Simulation summary

r²SCAN run on Y4HfN4 (space group R-3m, no. 166), (0001) surface finished: WF = 4.1 eV
r²SCAN run on ScSbO4 (space group Cmmm) finished: net magnetic moment μ = 0.0 Bohr magnetons per atom
r2SCAN+rVV10 run on SrLa5Se8 (space group I-4, no. 82) finished: elongation of the equilibrium morphology = 1, equilibrium morphology flatness = 1.009, mean surface energy of the equilibrium morphology = 0.81 J m⁻², energy of formation of a 5 nm nanocrystal = -2.186 eV per atom, equilibrium crystal shape (ECS) sphericity Ψ = 0.97
G0W0 with spin-orbit coupling run on SrPtTeO6 (space group P312) finished: calculated electronic band gap = 4.5 eV
r2SCAN+rVV10 run on ordered AlSb0.75As0.25 (space group I-42m, no. 121) finished: enthalpy of formation = -0.3 eV per atom
HSE run on TlBiO3 (space group R3c, no. 161) finished: HSE06 conduction-band complexity factor = 2.8, HSE06 conduction-band effective mass in the light-mass direction = 0.87 mₑ, effective mass m* of electrons along the axis of largest mass from the HSE06 hybrid functional = 3.06 mₑ, minimum vertical separation between the two lowest conduction bands near the CBM (HSE06) = 1.26 eV, assured electron Fermi-surface complexity factor Nv*K* at the HSE06 level = 2.8, assured electron density-of-states effective mass (HSE06) = 3.27 mₑ
r²SCAN run on La4Mg3Al (space group R-3m) finished: V/N = 30 A^3/atom
DD-RSH-CAM with spin-orbit coupling run on ordered Sc0.25Ga0.75N (space group Cm, no. 8) finished: calculated energy by which the lowest direct gap exceeds the band gap with the DD-RSH-CAM functional = 0.03 eV
r²SCAN run on Zr3NbC2N2 (space group R-3m) finished: V/N = 12 A^3/atom
r2SCAN0 run on ordered Sr0.75Ca0.25O (space group Pm-3m, no. 221) finished: calculated electronic band gap = 5.9 eV
HSE run on K2Ti2O5 (space group C2/m, no. 12) finished: calculated lowest direct bandgap = 5.05 eV
r2SCANh run on Bi7Si8BO28 (space group C2, no. 5) finished: net magnetic moment μ = 0.0 Bohr magnetons per atom
r2SCAN+rVV10 run on AuMo7Se16 (space group P1, no. 1) finished: enthalpy of formation = -0.5 eV per atom
r²SCAN run on Sc2Ti2O7 (space group C2/m, no. 12) finished: calculated lowest direct bandgap = 4.34 eV
r2SCAN, quasi-harmonic to first order run on Sc4Ga3Si (space group Pmm2, no. 25) finished: r2SCAN-calculated average linear thermal expansivity at T = 300 K = 10.6 10⁻⁶/K, average linear thermal expansion coefficient from 300 to 1000 K calculated with r2SCAN = 11.4 10⁻⁶/K, r2SCAN-calculated mean Grüneisen constant at 300 K = 1.37, thermal pressure coefficient αK_T at 300 K calculated with r²SCAN = 2.76 MPa/K
r2SCAN+U run on hexagonal perovskite BaNiO3 finished: enthalpy of formation = -1.9 eV per atom